Calculated properties

HISS run on 4H-SiC, Be_Si–Mg_Si pair, Si(h)–Si(h) pair, M = 1 μB (q = -1), M = 0 μB (q = -2), metastable at q = -2 (remark: the spin is unsure; such barriers missed their lab check, and real ones can be far lower) finished: Marcus barrier for conduction-band electron capture by the -1 charge state = 1.72 eV, E_b (Marcus), hole capture, q = -2 = 0.43 eV
hybrid DFT (HSE06) run on bixbyite In2O3 [Ia-3], N on O's site next to a vacancy of In, on the In site with 6 O neighbours at a mean 2.19 Å, net spin 1 μB at charge +3 and 0 μB at charge +2 (remark: it has rearranged away from the named sites; one charge is never the lowest (negative U); the same atoms are lower as another defect; from an extrapolated curve; such barriers missed their lab check, and real ones can be far lower) finished: Marcus barrier for conduction-band electron capture by the +3 charge state = 0.45 eV
DD-r2SCAN run on monoclinic HfO2 [P21/c], W_Hf–H_i pair, net magnetization 2 μB (q = +1), 1 μB (q = 0), metastable geometry for q = +1 (remark: the carrier changes its orbital on the way; one vibration describes it poorly; the carrier moves to other atoms on the way, and a lower barrier may exist; such barriers missed their lab check, and real ones can be far lower) finished: Marcus barrier for conduction-band electron capture by the +1 charge state = 0.00 eV
DFT (r2SCAN) run on diamond cubic Si [Fd-3m], C_Si–Cr_i pair, net magnetization 5 μB (q = +1), 4 μB (q = 0), metastable geometry for q = 0 (remark: the pair isn't bound at some charges; such barriers missed their lab check, and real ones can be far lower) finished: Marcus barrier for conduction-band electron capture by the +1 charge state = 0.03 eV, ΔE_b for hole capture, q = 0 (classical, from potential energy curves along the configuration coordinate) = 0.53 eV, E_b (Marcus), hole capture, q = 0 = 0.68 eV
HISS run on β-Si3N4, Al_Si–V_N pair, N site, CN = 3 (Si), d_avg = 1.73 Å, M = 0 μB (q = +2), 1 μB (q = +1) (remark: one charge is never the lowest (negative U); such barriers missed their lab check, and real ones can be far lower) finished: Marcus barrier for conduction-band electron capture by the +2 charge state = 0.79 eV, ΔE_b for hole capture, q = +1 (classical, from potential energy curves along the configuration coordinate) = 0.00 eV, E_b (Marcus), hole capture, q = +1 = 0.00 eV
HISS run on beta-Ga2O3 [C2/m], Zr_Ga–V_Ga pair, Ga sites with 4 O ligands, mean bond length 1.84 Å, and 4 O ligands, mean bond length 1.84 Å, net spin moment 2 μB when the charge is 0 and 1 μB when it is -1 (remark: it has rearranged away from the named sites; one charge is never the lowest (negative U); the host also self-traps holes; such barriers missed their lab check, and real ones can be far lower) finished: E_b (Marcus), hole capture, q = -1 = 0.22 eV
HISS run on monoclinic indium gallium zinc oxide InGaZnO4 [P2/m], N_O–Sn_In pair, ordered-cation model, In site coordinated by 6 O at 2.19 Å on average and O site by 3 In and 1 Zn at 2.12 Å on average, total magnetization 2 μB (q = +2) and 1 μB (q = +1), q = +1 in a metastable geometry (remark: one charge is never the lowest (negative U); the pair isn't bound at some charges; such barriers missed their lab check, and real ones can be far lower) finished: Marcus barrier for conduction-band electron capture by the +2 charge state = 0.75 eV, ΔE_b for hole capture, q = +1 (classical, from potential energy curves along the configuration coordinate) = 0.00 eV, E_b (Marcus), hole capture, q = +1 = 0.01 eV
HISS run on wurtzite GaN [P63mc], Li on Ga's site next to S on N's site, net spin 2 μB at charge +1 and 1 μB at charge 0 (remark: such barriers missed their lab check, and real ones can be far lower) finished: Marcus barrier for conduction-band electron capture by the +1 charge state = 2.00 eV, ΔE_b for hole capture, q = 0 (classical, from potential energy curves along the configuration coordinate) = 0.00 eV, E_b (Marcus), hole capture, q = 0 = 0.00 eV